Calculated properties

- monoclinic Mn$_2$SCl$_2$ (C2/m, no. 12), neutral Cl vacancy, 30 atoms per supercell, pure elements as reference: DFT (LDA) (remark: doubtful: it includes the strain energy of another functional's geometry) defect formation enthalpy ΔH$_f$ 3.79 eV
- cubic TlPdF$_3$ (Pm-3m, no. 221), neutral Tl vacancy, 40 atoms per supercell, pure elements as reference: WC (remark: doubtful: it includes the strain energy of another functional's geometry) defect formation enthalpy ΔH$_f$ 1.86 eV
- trigonal Mg$_3$Y$_3$AuCu$_2$ (P31m, no. 157), neutral antisite Au on the Cu sublattice, 27 atoms per supercell, pure elements as reference: DFT (LDA) (remark: doubtful: it includes the strain energy of another functional's geometry) defect formation enthalpy ΔH$_f$ -1.82 eV
- monoclinic BaZnBiSb (C2/m, no. 12), neutral interstitial C, 32 atoms per supercell, pure elements as reference: DFT-HSE06 (remark: doubtful: it includes the strain energy of another functional's geometry) defect formation enthalpy ΔH$_f$ 4.73 eV
- tetragonal Ti$_2$RuZn (P4/mmm, no. 123), neutral interstitial H, 32 atoms per supercell, pure elements as reference: optB88-vdW (remark: doubtful: it includes the strain energy of another functional's geometry) defect formation enthalpy ΔH$_f$ 0.29 eV
- monoclinic Mg$_3$Y$_2$Si$_3$N$_8$ (Pm, no. 6), neutral interstitial H, 32 atoms per supercell, pure elements as reference: DFT (LDA) (remark: doubtful: it includes the strain energy of another functional's geometry) defect formation enthalpy ΔH$_f$ 0.16 eV
- monoclinic Mg$_3$Sn$_5$O$_8$ (Pm, no. 6), neutral antisite Sn on the Mg sublattice (site 2 of 3), 32 atoms per supercell, pure elements as reference: MACE-MPA-0+D3(BJ) (machine-learned potential) defect formation enthalpy ΔH$_f$ 3.31 eV
- tetragonal La$_3$Rh$_2$C$_2$N$_3$ (I4/mmm, no. 139), neutral La vacancy (6-fold site), 50 atoms per supercell, pure elements as reference: DFT-r2SCAN defect formation enthalpy ΔH$_f$ 3.73 eV